DFT results

r2SCAN meta-GGA run on (110) brownmillerite Sr2MnGaO5 surface (remark: may be polar) finished: surface energy σ = 1.30 J/m²
r2SCAN meta-GGA run on (211) ThCu4Al8 surface [I4/mmm, No. 139] finished: surface energy σ = 1.29 J/m²
r2SCAN meta-GGA run on (11-20) LuCo3Be2 surface [P6/mmm, No. 191] finished: surface energy σ = 2.36 J/m²
r2SCAN meta-GGA run on (100) YMoO3 surface [Pnma, No. 62] finished: surface energy σ = 1.59 J/m²
r2SCAN+D4 run on SiS [Pnma], (011) surface finished: surface energy σ = 0.22 J/m²
r2SCAN meta-GGA run on (023) Hf4SiN2 surface [Cmcm, No. 63] finished: surface energy σ = 2.03 J/m²
r2SCAN meta-GGA run on CsPbLaF6 [P3], (01-11) surface finished: surface energy σ = 0.36 J/m²
r2SCAN+rVV10 run on (001) MgSb4Se7 surface [C2/m, No. 12] finished: surface energy σ = 0.23 J/m²
r2SCAN+rVV10 run on (20-1) Tb5BiTe5 surface [C2/m, No. 12] finished: surface energy σ = 0.61 J/m²
r2SCAN meta-GGA run on (10-10) AlTi4N3 MAX phase surface finished: surface energy σ = 1.92 J/m²
r2SCAN meta-GGA run on Mo3Mn3B4 [Amm2], (131) surface finished: surface energy σ = 3.02 J/m²
r2SCAN meta-GGA run on Li3BiS3 [R-3], (0001) surface finished: surface energy σ = 0.25 J/m²